When Ca2ThSi8O20 (I422) is measured, the refractive index is 1.58 (ekanite, single crystal, at 589 nm, in the basal plane, natural crystalline, non-metamict). We ran r2SCAN meta-GGA on ekanite (Ca2ThSi8O20) and found that its high-frequency dielectric constant ε∞ is 2.63, its ε0 − ε∞ is 4.15, its refractive index is 1.62, its birefringence Δn is 0.013, its below-bandgap Fresnel reflectance is 0.056 and its αel is 35.3 Å³ per formula unit.

We ran PBEsol+U on the silver copper fluoride Ag4Cu3F10 [I4/mmm, tetragonal] (remark: has imaginary modes) and found that its high-frequency dielectric constant ε∞ is 3.51, its refractive index is 1.87, its birefringence Δn is 0.079, its below-bandgap Fresnel reflectance is 0.092, its αel is 23.9 Å³ per formula unit and its highest infrared-active longitudinal optical mode frequency is 542 cm⁻¹.

We ran HSE06 hybrid DFT on AuBS2 [C2/c] and found that its high-frequency dielectric constant ε∞ is 5.28, its refractive index is 2.30, its birefringence Δn is 0.548, its below-bandgap Fresnel reflectance is 0.155 and its αel is 11.6 Å³ per formula unit.

We ran r2SCAN meta-GGA on La4Ga6O15 [Ima2] and found that its high-frequency dielectric constant ε∞ is 3.85, its ε0 − ε∞ is 17.3, its refractive index is 1.96, its birefringence Δn is 0.038, its below-bandgap Fresnel reflectance is 0.105 and its αel is 39.4 Å³ per formula unit.

When PdF2 [P21/c] is calculated with r2SCAN and r2SCAN+rVV10, the high-frequency dielectric constant ε∞ is 5.10, the ε0 − ε∞ is 0.90, the refractive index is 2.26, the birefringence Δn is 0.574, the below-bandgap Fresnel reflectance is 0.149 and the αel is 5.55 Å³ per formula unit.

When the calcium beryllium arsenide CaBe2As2 [P-3m1, trigonal] is calculated with r2SCAN meta-GGA, the high-frequency dielectric constant ε∞ is 9.11, the ε0 − ε∞ is 5.50, the refractive index is 3.02, the birefringence Δn is 0.094, the below-bandgap Fresnel reflectance is 0.252 and the αel is 15.4 Å³ per formula unit.

We ran r2SCAN meta-GGA on NaBS2O8 [P2/c] and found that its high-frequency dielectric constant ε∞ is 2.21, its ε0 − ε∞ is 2.47, its refractive index is 1.49, its birefringence Δn is 0.067, its below-bandgap Fresnel reflectance is 0.038 and its αel is 10.5 Å³ per formula unit.

When IrSi3As2 [P1, triclinic] is calculated with HSE06 hybrid DFT, the high-frequency dielectric constant ε∞ is 15.5, the refractive index is 3.93, the birefringence Δn is 0.225, the below-bandgap Fresnel reflectance is 0.353 and the αel is 21.5 Å³ per formula unit.